Computed values

TPSS gives monoclinic Bi2TaNbO8 [Pm, #6] (remark: doubtful: it includes the strain energy of another functional's geometry) a ΔH_mix relative to BiTaO4 (Pmn21) and BiNbO4 (Pmn21) of -0.361 meV/atom.